DFT results

compound & case & theory & remark & quartet-state electronic energy with respect to the doublet state [eV] \\
\hline
gaseous MoCp(OH)2 & name: (cyclopentadienyl)dihydroxomolybdenum & ωB97M-V//ωB97X-D3(BJ) & a ground state's spin is unsure & 0.06 \\
gaseous HfCpBr⁻ & doublet, anion of: bromo(cyclopentadienyl)hafnium & r²SCAN-D4//ωB97X-D3(BJ) & - & 0.07 \\
gaseous TaCl(NH2) & name: amidochlorotantalum & ωB97M-V//ωB97X-D3(BJ) & a ground state's spin is unsure; spin-contaminated & 0.13 \\
gaseous NiCl2(OMe2)⁺ & doublet, cation of: dichloro(dimethyl ether)nickel & B2GP-PLYP-D3(BJ)//ωB97X-D3(BJ) & a ground state's spin is unsure & 0.17 \\
gaseous Zr(MeCp)(OMe)⁻ & doublet, anion of: methoxo(methylcyclopentadienyl)zirconium & B2GP-PLYP-D3(BJ)//ωB97X-D3(BJ) & a ground state's spin is unsure; spin-contaminated & 0.06 \\
gaseous WOI2⁻ & doublet, anion of: diiodooxotungsten & B2GP-PLYP-D3(BJ)//ωB97X-D3(BJ) & - & 0.42 \\
gaseous Fe(CO)3(OH2)⁻ & doublet, in loosely held pieces, anion of: aquatricarbonyliron & r²SCAN-D4//ωB97X-D3(BJ) & a ground state's spin is unsure & 0.44 \\
gaseous RuOCl2⁺ & doublet, cation of: dichlorooxoruthenium & B2GP-PLYP-D3(BJ)//ωB97X-D3(BJ) & spin-contaminated & 0.08 \\